{"compound": "OH-terminated α-quartz SiO₂(0001) (geminal silanols, 9.7 OH/nm²)", "system": "etch step (*O)2SiF2 + H2O(g) + H2O(g) → (*O)SiF2(OH) + *OH + H2O(g) (H2O breaking the Si-O back bond, with a second H2O as the proton's relay), 1.44 nm² cell", "method": "transition-state theory on RPBE//r2SCAN+rVV10", "remark": "r2SCAN+rVV10 missed its lab check on barriers", "log10 of the rate constant of crossing the barrier in s⁻¹ (from the adsorbed state, 25 °C)": -22.4, "log10 of the rate constant of crossing the barrier in s⁻¹ (from the adsorbed state, 250 °C)": -8.7, "log10 of the rate constant of crossing the barrier in s⁻¹ (from the adsorbed state, 600 °C)": -1.5}
{"compound": "Si(100)-(2×1), with one H on each dimer atom", "system": "etch step (*Si)2SiCl2 → the surface without it + SiCl2(g) (SiCl2 leaving; once the site has reacted with 1 HCl), 1.18 nm² cell", "method": "transition-state theory on HSE06-D3(BJ)//r2SCAN+rVV10", "remark": "r2SCAN+rVV10 missed its lab check on barriers; a spin crossing wasn't calculated; its electronic state is in doubt; the products lie above the transition state; the saddle may be that of another motion", "log10 of the rate constant of crossing the barrier in s⁻¹ (25 °C)": -38.4, "log10 of the rate constant of crossing the barrier in s⁻¹ (250 °C)": -15.6, "log10 of the rate constant of crossing the barrier in s⁻¹ (600 °C)": -3.4}